Fe at the Mo/β-Si3N4 coincidence phase boundary, (110) plane of Mo against (0001) plane of β-Si3N4, one solute atom per 1.05 nm², matched at 15:2 surface cells, rotated by 19.5°, Si3N4 strained by 3.6% and 1.5%
functional: r2SCAN
remark: this method missed its lab check; an idealized interface, with no sites tried inside the Si3N4; the fracture surfaces are metastable; the parted face has a broken bond, near which the guest sits; includes a transfer of charge that parted faces wouldn't have
Rice-Wang change in the work of separation per solute atom (negative if embrittling) (solute on the Si3N4 fracture surface): -0.97 eV
change in the work of separation per area (solute on the Si3N4 fracture surface): -0.15 J/m²